Calculated properties

1. amorphous HfO2 surface bearing 6.7 OH groups per nm², reaction O-H* + InMe3 → O-InMe2* + CH4 (InMe3 = trimethylindium) at a full inhibitor layer of (dimethylamino)trimethylsilane (bound by SiMe3(NMe2) + H* → SiC3H9* + C2H7N; 2.5 per nm²), less one molecule per cell,, 1.19 nm² surface unit cell, gas-phase pressure of 10 Pa: transition-state theory on r2SCAN+rVV10 (remark: not checked against measurements; one patch of a glass that a learned potential made; with estimated vibrations) Arrhenius activation energy for reaction from the adsorbed state (250 °C) 0.86 eV, log10 of the prefactor of the reaction from the adsorbed state in s⁻¹ at 250 °C 13.2, base-10 logarithm of the unimolecular rate constant from the adsorbed state in s⁻¹ at 250 °C 4.9, log10 of the backward rate constant (s⁻¹) at 250 °C 4.2, log10 of the reaction probability at 250 °C -3.2
2. bare TiN(100), reaction [C6H6N]* + NiCp2 → C5H5* + [C6H6N]Ni(C5H5) (NiCp2 = bis(cyclopentadienyl)nickel) at a full inhibitor layer of aniline (bound by aniline → C6H6N* + ½ H2; 4.5 per nm²), 1.78 nm² cell, gas at 10 Pa: transition-state theory on optB88-vdW//r2SCAN+rVV10 (remark: not checked against measurements; a structure isn't fully relaxed; from a constrained structure, not a true saddle; its electronic state is in doubt; with estimated vibrations) Arrhenius activation energy for reaction from the adsorbed state (250 °C) 4.52 eV, base-10 logarithm of the unimolecular rate constant from the adsorbed state in s⁻¹ at 250 °C -30.6